pristine Cu(100), inhibitor layer of aniline (bound by aniline → C6H6N* + ½ H2), 1.01 nm² cell
functional: RPBE//r2SCAN+rVV10
remark: r2SCAN+rVV10 missed its lab check on layers' densities and losses
reaction energy per added molecule from 0 to 1 per nm²: 1.09 eV
reaction energy per added molecule from 1 to 2 per nm²: 1.16 eV
reaction energy per added molecule from 2 to 3 per nm²: 0.27 eV
reaction energy per added molecule from 3 to 3.9 per nm²: 0.72 eV
reaction energy per added molecule from 3.9 to 4.9 per nm²: 2.74 eV